Relaxed structures from a DFT study of interstitial Li at the As core of the 90° Shockley partial in BAs (F-43m)

They can include metastable forms and reference structures, such as a clean host or a free molecule. Learned potentials proposed many of the starting structures, and made any amorphous part.

The defect in the dipole's cell (As288B288Li, net moment 1 μB), relaxed in r2SCAN:
577
Lattice="16.5858 -16.6472 0.0114 18.557 16.6472 -0.0169 0 0 13.5337" pbc="T T T"
As 17.334 -14.204 0.023
B 19.245 -13.494 0.023
As 13.292 -11.441 0.015
As 19.156 -11.423 0.017
B 15.243 -10.737 0.018
B 21.072 -10.703 0.012
As 9.282 -8.678 0.015
As 15.205 -8.655 0.014
As 21.042 -8.649 0.009
B 17.163 -7.966 0.014
As 17.178 -5.89 0.014
As 22.987 -5.917 0.005
B 24.934 -5.264 0.022
B 7.257 -5.17 0.009
B 13.264 -5.176 0.009
B 19.141 -5.203 0.012
As 24.966 -3.216 0.028
As 7.191 -3.078 0.002
As 13.34 -3.089 0.01
As 19.217 -3.13 0.014
B 3.217 -2.429 0.024
B 15.353 -2.416 0.012
B 21.184 -2.448 0.007
As 21.354 -0.372 -0.003
As 15.566 -0.341 0.025
B 0.996 0.355 0.034
B 17.548 0.351 0.009
As 17.781 2.423 0.012
As 23.648 2.406 -0.004
As 30.012 2.372 0.015
As 6.492 2.488 0.006
As 12.06 2.553 0.024
B 25.821 3.048 0.026
B 19.769 3.121 0.01
B 31.949 3.129 0.009
B 13.996 3.177 0.01
As 25.841 5.148 0.009
As 14.073 5.226 0.009
As 19.88 5.196 0.008
B 27.842 5.845 0.001
B 16.016 5.903 0.006
B 21.863 5.88 0.01
As 10.251 7.977 -0.008
As 16.051 7.963 0.006
As 21.901 7.965 0.006
B 12.192 8.634 0.012
B 17.992 8.66 0.003
B 23.872 8.655 0.008
As 12.186 10.672 0.025
As 17.977 10.731 0
As 23.858 10.752 0.002
B 14.108 11.371 -0.006
B 19.914 11.433 0.001
As 19.841 13.509 0.001
B 15.949 14.178 -0.007
B 26.915 -2.621 0.093
As 2.995 -0.338 0.066
B 6.743 0.393 0.077
B 11.601 0.569 0.298
As 27.256 -0.648 0.389
B 9.949 0.564 0.993
As 9.325 2.54 1.526
B 10.281 -5.125 1.649
As 10.303 -3.007 1.59
As 29.525 -0.558 1.558
B 7.364 5.967 1.643
As 14.416 -14.214 1.711
B 16.341 -13.5 1.714
As 16.241 -11.428 1.708
As 22.042 -11.397 1.693
B 12.261 -10.782 1.706
B 18.176 -10.73 1.707
As 12.238 -8.671 1.699
As 18.139 -8.659 1.704
As 23.932 -8.65 1.679
B 8.29 -7.964 1.708
B 14.213 -7.969 1.707
B 20.08 -7.963 1.702
B 25.876 -8.006 1.696
As 25.875 -5.979 1.705
As 14.229 -5.875 1.708
As 20.094 -5.899 1.702
As 8.29 -5.838 1.696
B 16.211 -5.195 1.708
B 22.043 -5.221 1.698
As 22.104 -3.155 1.7
As 4.245 -3.103 1.717
As 16.289 -3.115 1.712
B 29.713 -2.587 1.696
B 24.058 -2.502 1.712
B 6.201 -2.365 1.729
B 12.385 -2.355 1.684
B 18.277 -2.428 1.707
As 18.451 -0.352 1.71
As 24.188 -0.42 1.691
B 20.434 0.343 1.694
B 33.244 0.347 1.686
B 14.689 0.364 1.729
As 14.893 2.439 1.705
As 20.711 2.414 1.705
As 3.643 2.455 1.708
B 28.889 2.984 1.698
B 16.855 3.126 1.705
B 22.741 3.096 1.723
B 5.519 3.195 1.688
B 11.176 3.306 1.685
As 28.831 5.12 1.693
As 16.959 5.198 1.7
As 22.843 5.181 1.705
As 11.202 5.309 1.693
B 24.851 5.835 1.717
B 13.14 5.934 1.698
B 18.921 5.893 1.7
As 13.159 7.969 1.703
As 18.962 7.969 1.697
As 24.875 7.957 1.701
B 15.089 8.655 1.697
B 20.921 8.665 1.697
As 15.075 10.709 1.696
As 20.909 10.748 1.695
B 16.996 11.418 1.692
B 22.863 11.457 1.695
As 16.925 13.485 1.686
B 18.834 14.2 1.691
As 18.627 16.291 1.699
B 27.81 -5.332 1.751
As 27.809 -3.308 1.791
As 12.725 -0.284 1.769
B 3.968 0.376 1.77
As 26.747 2.313 1.771
As 6.035 -0.266 1.868
B 26.192 0.255 1.905
As 9.844 -0.238 3.028
B 8.349 3.278 3.249
B 9.404 -2.299 3.291
As 32.294 -0.385 3.346
B 30.259 0.31 3.323
As 8.33 5.299 3.314
As 17.337 -14.204 3.405
B 19.246 -13.49 3.407
As 13.285 -11.448 3.396
As 19.155 -11.425 3.399
B 15.24 -10.743 3.398
B 21.074 -10.72 3.392
As 9.279 -8.683 3.397
As 15.205 -8.661 3.396
As 21.039 -8.665 3.391
B 11.25 -7.954 3.386
B 17.163 -7.969 3.396
B 22.97 -7.982 3.378
As 17.18 -5.894 3.396
As 22.972 -5.943 3.388
As 11.257 -5.835 3.369
B 24.914 -5.319 3.39
B 13.252 -5.161 3.4
B 19.142 -5.204 3.394
B 7.309 -5.11 3.397
As 24.926 -3.3 3.397
As 30.648 -3.213 3.408
As 13.307 -3.065 3.409
As 19.219 -3.132 3.394
As 7.298 -2.973 3.392
B 3.2 -2.433 3.401
B 15.336 -2.409 3.409
B 21.183 -2.447 3.391
As 21.334 -0.371 3.381
As 2.975 -0.341 3.416
As 15.541 -0.335 3.448
B 23.292 0.306 3.362
B 1 0.357 3.393
B 11.786 0.395 3.444
B 17.543 0.352 3.422
As 17.783 2.425 3.4
As 23.703 2.363 3.419
As 29.975 2.382 3.376
As 12.023 2.481 3.373
As 6.47 2.557 3.395
B 13.972 3.141 3.393
B 19.772 3.121 3.398
B 31.933 3.118 3.377
As 25.84 5.126 3.428
As 14.061 5.206 3.389
As 19.885 5.199 3.392
B 27.839 5.836 3.393
B 16.008 5.89 3.39
B 21.869 5.887 3.394
B 10.25 5.968 3.377
As 10.252 7.991 3.388
As 16.046 7.954 3.388
As 21.909 7.977 3.388
B 12.196 8.633 3.4
B 17.987 8.655 3.388
B 23.887 8.674 3.389
As 12.193 10.663 3.418
As 17.973 10.726 3.384
As 23.886 10.786 3.383
B 14.105 11.38 3.395
B 19.908 11.428 3.384
As 19.832 13.503 3.381
B 15.945 14.179 3.376
B 26.827 -2.602 3.49
B 25.804 3.003 3.47
B 6.925 0.562 3.694
As 26.512 -0.6 3.776
B 8.569 0.557 4.403
As 24.224 -0.562 4.941
As 9.187 2.522 4.927
As 10.29 -3.007 5.041
B 7.371 5.955 5.031
As 14.398 -14.218 5.09
B 16.331 -13.506 5.095
As 16.235 -11.433 5.092
As 22.039 -11.388 5.092
B 12.282 -10.75 5.087
B 18.172 -10.735 5.091
As 12.253 -8.655 5.079
As 18.135 -8.664 5.089
As 23.937 -8.652 5.066
B 8.288 -7.968 5.089
B 14.222 -7.96 5.086
B 20.075 -7.971 5.084
B 25.873 -7.987 5.087
As 25.874 -5.957 5.096
As 14.238 -5.873 5.085
As 20.087 -5.911 5.085
As 8.29 -5.845 5.085
B 27.811 -5.31 5.116
B 16.219 -5.194 5.087
B 22.031 -5.241 5.079
B 10.274 -5.126 5.067
As 27.8 -3.278 5.146
As 22.081 -3.191 5.082
As 4.225 -3.121 5.085
As 16.303 -3.118 5.09
B 24.023 -2.577 5.076
B 29.664 -2.508 5.082
B 6.159 -2.369 5.082
B 18.291 -2.426 5.088
B 12.336 -2.349 5.122
As 18.485 -0.352 5.098
As 29.488 -0.414 5.051
B 20.466 0.347 5.083
B 33.228 0.346 5.053
B 3.848 0.372 5.121
As 26.985 2.343 5.149
As 14.877 2.439 5.095
As 20.722 2.418 5.088
As 3.64 2.461 5.089
B 16.849 3.123 5.089
B 22.742 3.099 5.09
B 28.954 3.085 5.091
B 5.523 3.215 5.091
B 11.125 3.176 5.06
As 11.174 5.235 5.064
As 16.957 5.197 5.084
As 22.843 5.183 5.086
As 28.879 5.173 5.081
B 13.119 5.897 5.081
B 18.921 5.89 5.083
B 24.842 5.857 5.097
As 13.148 7.944 5.086
As 18.961 7.965 5.08
As 24.87 7.965 5.083
B 15.084 8.637 5.079
B 20.919 8.659 5.08
As 15.076 10.691 5.077
As 20.905 10.74 5.075
B 16.994 11.416 5.075
B 22.856 11.444 5.074
As 16.928 13.489 5.071
B 18.841 14.2 5.072
As 18.636 16.292 5.063
As 5.8 -0.287 5.173
As 12.491 -0.26 5.245
B 14.569 0.37 5.151
B 27.53 0.301 5.279
As 8.675 -0.267 6.406
B 9.135 -2.329 6.665
As 21.425 -0.378 6.739
B 23.476 0.305 6.72
B 30.408 0.299 6.726
As 23.748 2.372 6.75
B 8.346 3.257 6.661
As 8.322 5.284 6.718
As 17.333 -14.204 6.789
B 19.244 -13.494 6.79
As 13.289 -11.442 6.782
As 19.156 -11.423 6.783
B 15.241 -10.738 6.784
B 21.072 -10.702 6.779
As 9.282 -8.679 6.782
As 15.205 -8.655 6.781
As 21.042 -8.649 6.777
B 11.256 -7.964 6.768
B 17.164 -7.965 6.781
B 22.979 -7.962 6.761
As 11.271 -5.856 6.751
As 17.181 -5.889 6.781
As 22.988 -5.915 6.773
B 24.934 -5.259 6.786
B 7.257 -5.17 6.776
B 13.264 -5.176 6.776
B 19.145 -5.202 6.779
As 24.968 -3.209 6.797
As 30.645 -3.223 6.76
As 7.191 -3.078 6.769
As 13.341 -3.089 6.778
As 19.225 -3.128 6.781
B 3.217 -2.428 6.79
B 15.355 -2.416 6.78
B 21.198 -2.448 6.774
As 32.355 -0.376 6.752
As 2.993 -0.338 6.832
As 15.569 -0.341 6.794
B 0.993 0.355 6.8
B 6.743 0.394 6.844
B 17.554 0.351 6.778
As 17.786 2.423 6.78
As 29.998 2.372 6.78
As 6.492 2.488 6.773
As 12.059 2.553 6.792
B 25.82 3.016 6.789
B 19.776 3.119 6.778
B 31.94 3.127 6.775
B 13.995 3.177 6.778
As 25.847 5.133 6.776
As 14.073 5.226 6.776
As 19.884 5.194 6.776
B 27.84 5.845 6.769
B 10.248 5.947 6.753
B 16.015 5.904 6.774
B 21.867 5.877 6.777
As 10.251 7.978 6.76
As 16.051 7.963 6.773
As 21.903 7.963 6.773
B 12.192 8.632 6.776
B 17.991 8.662 6.77
B 23.873 8.655 6.775
As 12.186 10.667 6.788
As 17.977 10.732 6.768
As 23.859 10.752 6.769
B 14.105 11.374 6.76
B 19.913 11.434 6.768
As 19.84 13.51 6.768
B 15.945 14.179 6.758
B 26.911 -2.586 6.858
As 27.208 -0.585 7.113
B 11.6 0.569 7.065
B 9.948 0.565 7.76
As 29.482 -0.554 8.334
As 9.325 2.541 8.294
As 23.932 -8.648 8.447
B 10.281 -5.125 8.416
As 10.303 -3.007 8.357
B 20.483 0.341 8.448
B 33.24 0.347 8.45
B 7.363 5.969 8.411
As 14.415 -14.214 8.475
B 16.34 -13.499 8.479
As 16.241 -11.427 8.475
As 22.042 -11.396 8.461
B 12.259 -10.782 8.473
B 18.177 -10.729 8.474
As 12.238 -8.671 8.466
As 18.14 -8.658 8.471
B 8.29 -7.964 8.474
B 14.214 -7.968 8.474
B 20.082 -7.96 8.469
B 25.874 -8 8.463
As 25.873 -5.971 8.473
As 14.231 -5.874 8.474
As 20.099 -5.895 8.47
As 8.291 -5.838 8.463
B 27.81 -5.333 8.504
B 16.214 -5.194 8.474
B 22.049 -5.214 8.466
As 27.813 -3.314 8.541
As 4.245 -3.102 8.484
As 16.295 -3.114 8.478
As 22.119 -3.146 8.471
B 29.707 -2.579 8.46
B 24.074 -2.484 8.484
B 6.2 -2.365 8.496
B 12.386 -2.354 8.451
B 18.286 -2.427 8.472
As 18.479 -0.353 8.465
As 24.253 -0.402 8.467
As 12.725 -0.284 8.536
B 3.968 0.376 8.535
B 14.689 0.364 8.495
As 26.743 2.314 8.519
As 14.893 2.44 8.471
As 20.738 2.41 8.462
As 3.643 2.455 8.474
B 28.875 2.982 8.466
B 16.855 3.127 8.47
B 22.775 3.078 8.464
B 5.519 3.196 8.455
B 11.175 3.306 8.453
As 28.831 5.119 8.459
As 16.96 5.198 8.466
As 22.854 5.168 8.464
As 11.202 5.309 8.46
B 24.856 5.836 8.476
B 13.14 5.934 8.465
B 18.921 5.893 8.464
As 13.159 7.969 8.469
As 18.962 7.969 8.463
As 24.876 7.956 8.466
B 15.088 8.657 8.464
B 20.921 8.665 8.462
As 15.074 10.711 8.462
As 20.909 10.748 8.461
B 16.994 11.419 8.458
B 22.863 11.457 8.461
As 16.923 13.487 8.452
B 18.833 14.2 8.456
As 18.624 16.292 8.463
As 6.035 -0.266 8.635
B 26.221 0.287 8.647
As 9.844 -0.238 9.795
B 8.349 3.278 10.016
B 22.972 -7.975 10.145
As 11.257 -5.834 10.136
B 9.404 -2.299 10.057
As 32.301 -0.381 10.115
B 23.322 0.301 10.147
B 30.276 0.307 10.085
As 29.981 2.38 10.135
As 12.023 2.481 10.14
B 31.936 3.119 10.142
As 8.33 5.3 10.081
B 10.249 5.97 10.144
As 23.886 10.786 10.149
As 19.831 13.503 10.146
B 15.945 14.181 10.142
As 17.337 -14.203 10.171
B 19.246 -13.489 10.174
As 13.287 -11.448 10.162
As 19.155 -11.423 10.165
B 15.241 -10.741 10.164
B 21.074 -10.718 10.159
As 9.28 -8.682 10.163
As 15.206 -8.66 10.163
As 21.041 -8.661 10.158
B 11.251 -7.953 10.153
B 17.164 -7.968 10.162
As 17.183 -5.892 10.163
As 22.976 -5.934 10.157
B 24.916 -5.299 10.16
B 13.253 -5.16 10.166
B 19.145 -5.2 10.161
B 7.309 -5.11 10.164
As 24.944 -3.273 10.17
As 30.647 -3.209 10.169
As 13.308 -3.064 10.175
As 19.227 -3.128 10.162
As 7.298 -2.973 10.159
B 26.861 -2.611 10.235
B 3.199 -2.433 10.167
B 15.338 -2.408 10.173
B 21.193 -2.441 10.16
As 21.362 -0.366 10.15
As 2.975 -0.34 10.182
As 15.547 -0.335 10.208
B 1.001 0.357 10.158
B 11.786 0.395 10.21
B 17.554 0.352 10.178
As 17.787 2.425 10.16
As 23.71 2.361 10.184
As 6.469 2.558 10.161
B 25.806 3.013 10.217
B 13.971 3.141 10.159
B 19.777 3.119 10.151
As 25.842 5.131 10.19
As 14.06 5.207 10.156
As 19.886 5.197 10.153
B 27.84 5.838 10.158
B 16.008 5.891 10.156
B 21.871 5.885 10.15
As 10.251 7.994 10.154
As 16.046 7.954 10.154
As 21.91 7.975 10.15
B 12.196 8.635 10.165
B 17.987 8.655 10.154
B 23.887 8.674 10.153
As 12.192 10.665 10.178
As 17.973 10.727 10.15
B 14.104 11.383 10.16
B 19.908 11.428 10.15
As 26.68 -0.607 10.429
B 6.925 0.562 10.461
B 8.569 0.557 11.169
As 9.187 2.522 11.694
As 12.254 -8.653 11.845
As 23.937 -8.65 11.833
B 22.031 -5.234 11.849
B 10.274 -5.126 11.833
As 10.291 -3.006 11.808
B 6.159 -2.369 11.849
As 24.224 -0.535 11.773
As 29.516 -0.413 11.822
B 20.455 0.348 11.842
B 33.24 0.346 11.817
As 20.707 2.419 11.848
B 22.718 3.112 11.835
B 11.126 3.177 11.827
As 11.174 5.236 11.83
As 16.958 5.196 11.849
As 22.836 5.19 11.847
As 28.884 5.176 11.846
B 13.119 5.899 11.848
B 18.921 5.889 11.846
B 7.371 5.956 11.797
As 18.961 7.964 11.845
As 24.869 7.967 11.849
B 15.084 8.637 11.845
B 20.919 8.658 11.844
As 15.076 10.692 11.842
As 20.905 10.74 11.841
B 16.994 11.416 11.841
B 22.856 11.444 11.841
As 16.929 13.488 11.836
B 18.842 14.2 11.839
As 18.643 16.293 11.83
As 14.403 -14.218 11.855
B 16.333 -13.505 11.861
As 16.237 -11.432 11.858
As 22.039 -11.388 11.859
B 12.287 -10.748 11.854
B 18.173 -10.734 11.858
As 18.135 -8.663 11.855
B 8.288 -7.968 11.855
B 14.223 -7.96 11.853
B 20.076 -7.969 11.851
B 25.874 -7.984 11.854
As 25.874 -5.954 11.861
As 14.238 -5.873 11.851
As 20.088 -5.909 11.853
As 8.29 -5.845 11.852
B 27.814 -5.311 11.882
B 16.219 -5.194 11.853
As 27.81 -3.283 11.905
As 22.09 -3.183 11.853
As 4.225 -3.121 11.851
As 16.302 -3.118 11.855
B 24.03 -2.553 11.855
B 29.673 -2.51 11.852
B 18.289 -2.426 11.852
B 12.336 -2.349 11.888
As 18.48 -0.351 11.859
As 5.8 -0.286 11.94
B 3.848 0.372 11.887
B 14.572 0.371 11.914
As 14.879 2.439 11.859
As 27.009 2.365 11.879
As 3.639 2.461 11.855
B 16.851 3.122 11.851
B 28.982 3.088 11.857
B 5.523 3.215 11.858
B 24.838 5.859 11.857
As 13.147 7.948 11.853
As 12.493 -0.26 12.009
B 27.562 0.283 12.028
As 8.675 -0.267 13.173
Li 25.519 0.863 13.27
B 9.135 -2.329 13.432
B 8.346 3.257 13.428
B 11.257 -7.964 13.535
B 22.978 -7.964 13.528
As 11.271 -5.856 13.518
As 30.651 -3.228 13.527
As 32.373 -0.377 13.518
B 23.327 0.296 13.502
B 30.434 0.303 13.49
As 8.322 5.284 13.484
B 10.249 5.947 13.519
